Simulation summary

When adsorbed H atom on H-precovered Ru(10$\bar{1}$5), precoverage 14.8 × 10¹⁴ cm⁻² (surface cell area 1.35 nm²) is calculated with rev-vdW-DF2 (remark: the layer has a lower arrangement that the search missed), the net Bader charge on the adsorbate is -0.21 e, the work function change on adsorption is -0.01 eV and the highest harmonic wavenumber of the adsorbate is 1304 cm-1.

We ran rev-vdW-DF2 on Si3H8 adsorbed on Si-terminated tetragonal WSi2(112) precovered with 14.5 F per nm² (1.24 nm² cell) (remark: the surface itself rearranges; the layer rearranges into a lower form than its reference; the layer has a lower arrangement that the search missed; may include a further rebuilding of the surface) and found that its net Bader charge on the adsorbate is 0.06 e, its work function change on adsorption is -0.06 eV and its highest harmonic wavenumber of the adsorbate is 2167 cm-1.

When CHCCCHCHO adsorbed on the Rh(100) surface is calculated with rev-vdW-DF2, the net Bader charge on the adsorbate is -0.78 e, the work function change on adsorption (one adsorbate per 1.16 nm²) is -0.48 eV and the highest harmonic wavenumber of the adsorbate is 3046 cm-1.

When the CH$_2$C(CH$_2$)NCH–NiSi(010) adsorption system (nickel/silicon surface termination, Miller indices in the b < a < c setting) is calculated with rev-vdW-DF2, the net Bader charge on the adsorbate is -1.88 e, the work function change on adsorption (one adsorbate per 1.16 nm²) is -0.59 eV and the highest harmonic wavenumber of the adsorbate is 3151 cm-1.

We ran r2SCAN+rVV10 on CO adsorbed on fluorinated α-Al$_2$O$_3$(0001) with 5.1 terminal F and 5.1 bridging F per nm² (molecular adsorbate, areal density 0.73 nm⁻²) and found that its net Bader charge on the adsorbate is 0.01 e and its vacuum level shift on adsorption is -0.51 eV.

We ran r2SCAN+rVV10 on CoCp(CO)2 adsorbed on bare InP(110) (molecular adsorbate, areal density 0.68 nm⁻²) and found that its net Bader charge on the adsorbate is 0.14 e and its vacuum level shift on adsorption is -0.98 eV.

When C2H6 adsorbed on aminated monoclinic HfO2(001), with 3.8 bridging NH2 and 3.8 bridging OH per nm² (coverage 0.95 per nm², intact) is calculated with r2SCAN+rVV10 (remark: the surface is metastable, as it has a lower form), the net Bader charge on the adsorbate is -0.01 e and the vacuum level shift on adsorption is -0.06 eV.

When CH2CN adsorbed on Al/Ru-terminated RuAl(110) is calculated with rev-vdW-DF2, the net Bader charge on the adsorbate is -1.23 e, the work function change on adsorption (one adsorbate per 1.01 nm²) is -0.20 eV and the highest harmonic wavenumber of the adsorbate is 3107 cm-1.

We ran r2SCAN+rVV10 on N$_2$O on Si(111) whose top Si atoms each carry one Cl (molecular adsorbate, areal density 0.87 nm⁻²) and found that its net Bader charge on the adsorbate is -0.01 e and its vacuum level shift on adsorption is 0.01 eV.

When CH3N(CH)CHCH adsorbed on Co/Si-terminated CoSi2(110) is calculated with rev-vdW-DF2, the net Bader charge on the adsorbate is -1.36 e, the work function change on adsorption (one adsorbate per 1.21 nm²) is -1.09 eV and the highest harmonic wavenumber of the adsorbate is 3065 cm-1.

We ran rev-vdW-DF2 on Ir(cyclo[CH$_2$CHCHCHCHCH]) on the Ir(100) surface and found that its net Bader charge on the adsorbate is 0.33 e, its work function change on adsorption (one adsorbate per 1.19 nm²) is -1.20 eV and its highest harmonic wavenumber of the adsorbate is 3109 cm-1.

When AlClI$_2$(ads) on (Al,Co)-terminated CoAl(110) with Cl preadsorbed at 6.6 nm⁻² (surface cell area 0.91 nm²) is calculated with rev-vdW-DF2 (remark: the layer rearranges into a higher form than its reference, and a lower one may exist), the net Bader charge on the adsorbate is -0.18 e, the work function change on adsorption is 0.45 eV and the highest harmonic wavenumber of the adsorbate is 344 cm-1.